Computed values

Calculations on a Br atom (in Br3Ti; bonded to Ti, and to Si of the surface) of reacted TiBr4 (split into Br3Ti (on Ni and Si) and Br (on Si)) on bare, unpassivated NiSi(010) (space group No. 62, Pnma setting, b shortest) (coverage 0.89 × 10¹⁴ cm⁻²) with PBEsol ΔSCF on r2SCAN+rVV10 geometries (remark: its lab check passed, but had no case like this; the thin slab distorts; the surface is metastable, as it has a lower form; other products may be lower) yield a BE(Br 3d5/2) relative to the Fermi edge with single-line experimental calibration of 69.21 eV.
With r2SCAN ΔSCF, we obtain for a Mg_Hf-Mg_Hf pair in baddeleyite-type HfO2 (charge -2, atom: O with 1 O at 1.49 Å, 1 Mg at 2.04 Å and 1 Hf at 2.20 Å, 2.0 Å from the defect) (remark: such values missed their lab check) an O 1s core-level shift relative to the same site in the perfect crystal of 1.76 eV, an O 1s core-level binding energy shift relative to the average over O sites in the perfect crystal of 1.52 eV, an initial-state contribution to the O 1s core-level shift relative to the same site in the perfect crystal of 1.60 eV and a screening contribution to the O 1s binding-energy shift with respect to the corresponding site in the pristine crystal of 0.16 eV.
Calculations on HF-mediated Si–O bond scission in aqueous Si(OH)3-OAl(OH)2(H2O) (a molecular model of aluminum silicate) (3 additional explicit water molecules, 1 M etchant, associative mechanism) with r2SCAN-D4/SMD//B3LYP-D4 (remark: this method missed its lab check; the change with temperature is unreliable; the metal has fewer neighbors than in many solids, so may react far more easily than its film; the metal may hold too few waters; forms with a further bridge, which can be much lower, were left out) yield a log10 of the per-bond transition state theory rate in s⁻¹ at 80 °C in 1 M etchant of 6.2.
Calculations on Cr_Si at the 90° Shockley partial in Si (space group Fd-3m) (Burgers vector 1/6⟨112⟩, line along ⟨110⟩, glide plane (111), core structure: glide set, with the single-period reconstruction, one defect per 15.4 Å of line) with r2SCAN (remark: not checked against measurements) yield a (0/-1) transition level above the bulk valence band maximum for the defect at the dislocation core of 0.26 eV and a charge transition level ε(0/-1) in the bulk, relative to the VBM of 0.77 eV.
Calculations on the reaction Cu* + Cl* + DME(g) → Cu vacancy + CuCl(DME)(g) (DME = 1,2-dimethoxyethane) at a top Cu atom (originally bonded to 3 Cl) on CuCl(110) (1.60 nm² cell) with HSE06-D3(BJ)//r2SCAN+rVV10 (remark: not checked against measurements; the whole slab distorted, so it may not be the real surface) yield an overall reaction energy per atom removed of 1.53 eV.
With r2SCAN, we obtain for a freestanding 0.62-nm-thick (010)-oriented thin film of TiSi2 (space group Fddd) (9-atomic-layer slab, a shortest and c longest, Si termination on both sides, each cut 0.72 Å above the next Ti plane, ordered N overlayer adsorbed on the top side at a coverage of 4.9 atoms nm⁻²) (remark: partly reconstructed from the ideal cut) a separation of atomic planes 1 and 2 from the top after relaxation of 0.796 angstrom, a separation of atomic planes 2 and 3 from the top after relaxation of 0.846 angstrom and a separation of atomic planes 3 and 4 from the top after relaxation of 0.513 angstrom.
With HSE06-D3//r2SCAN+rVV10, we obtain for H2 adsorbed on GaN(0001), with NH2 on three in four of the top Ga atoms and NH3 on the rest (coverage 0.95 per nm², intact) (remark: not checked against measurements; the slab has an unscreened polarization field) an adsorption energy (negative if bound) of -0.07 eV.
Calculations on an Os_Zr center in baddeleyite (ZrO2) (charge +1, spin 3/2, about C1 symmetry, nucleus: Zr with 7 O at 2.04 to 2.35 Å, 3.38 Å from the atom with the most spin) with r2SCAN on HSE06 geometries (remark: hardly checked against measurements for such a metal; the isotropic part is numerically unsure by about 3 MHz; the isotropic part lacks core polarization; in a test radical the isotropic part was over 25% off the all-electron value) yield a ⁹¹Zr isotropic hyperfine coupling constant of -5.30 MHz.
With r2SCAN ΔSCF on r2SCAN+rVV10 geometries, we obtain for a C atom (in C4H10Al; bonded to 2 H, C and Al; one of 2 alike) of reacted AlEt3 (split into C4H11AlO (with OH from the slab, with no bond to the surface) and C2H5 (on Si)) on Si0.5Ge0.5(100), with OH on each dimer's Si and H on its Ge, on alternate sides of the row (coverage 0.82 per nm²) (remark: its lab check passed, but had no case like this; one random arrangement of the alloy; other products may be lower) an EB(C 1s) (adsorbate-free surface E_vac = 0, calibrated to one experimental line) of 288.56 eV.
Calculations on the reaction SiHCl3* → SiCl3* + H* on Ru/Si-terminated CsCl-type RuSi(110) precovered with 7.2 Cl per nm² (cell cross-section 0.97 nm^2) with harmonic transition-state theory on r2SCAN+rVV10//rev-vdW-DF2 (remark: the same calculation in rev-vdW-DF2 missed its lab check on clean surfaces' barriers; the layer rearranges into a higher form than its reference, and a lower one may exist; a lower path may have been missed; DFT didn't follow the whole path; may be too fast, as any rise to the separated fragments isn't counted) yield a log10 of the rate constant of the forward reaction in s⁻¹ at 200 °C of 1.2, a log10 of the rate constant of the forward reaction in s⁻¹ at 300 °C of 3.0, a log10 of the rate constant of the forward reaction in s⁻¹ at 400 °C of 4.3 and a log10 of the reactive sticking probability at 300 °C, assuming no blocking by the layer of -9.7.
With HSE06, we obtain for V_O near the orthorhombic Hf0.5Zr0.5O2(100)/amorphous Al2O3 interface (2.9 Å into the amorphous Al2O3 from interface 2, at a site bonded to 3 Al, Fermi level at the VBM of orthorhombic Hf0.5Zr0.5O2, against O2 molecules) (remark: one site in one model; not checked against measurements) a defect formation energy in charge state +1 of 1.87 eV and a defect formation energy in charge state 0 of 5.77 eV.
Calculations on the reaction MoH2Cp2* + O* → MoH2(Cp)* + cyclo[CH(O)CHCHCHCH]* on Mo(111) with harmonic transition-state theory on r2SCAN+rVV10//rev-vdW-DF2 (remark: the same calculation in rev-vdW-DF2 missed its lab check on barriers; the barrier may be far too high, as the path may not begin at the reactant's lowest pose; DFT didn't follow the whole path) yield a log10 kb (s⁻¹ per site, unit coverages) at 300 °C of 1.5.